With HSE, we obtain for O interstitial near the amorphous HfO₂/amorphous In₂O₃ interface (inside the amorphous In₂O₃ film, 2.3 Å off interface 2, +2 state bonded to 1 indium and 1 oxygen, -2 state bonded to 3 indium) (remark: one site in one model; the glass itself may hold the carrier; not converged with the cell's size; this method missed its lab check; includes rebonding) a vertical level above valence band of amorphous In2O3 (charge +2 to +1) of 2.60 eV, a relaxation energy after the vertical transition (charge +2 to +1) of 1.54 eV and a mass-weighted displacement ΔQ between the charge states (+2/+1) of 6.1 amu^½ Å.